According to r2SCAN+rVV10 shifted to the HSE06 gap, C11H12O5 (P1, triclinic) has a long-wavelength limit of the optical refractive index n_∞ of 1.71, a high-frequency dielectric constant of 2.94, a RI at 589 nm of 1.75, a long-wavelength refractive-index anisotropy of 0.308, a Δn at 589 nm of 0.338 and an Abbe number of 30. At the r2SCAN+rVV10 shifted to the HSE06 gap level, C14H13NO3S (P-1, triclinic) shows a long-wavelength limit of the optical refractive index n_∞ of 1.79, a high-frequency dielectric constant of 3.21, a RI at 589 nm of 1.84, a long-wavelength refractive-index anisotropy of 0.219, a Δn at 589 nm of 0.250 and an Abbe number of 19.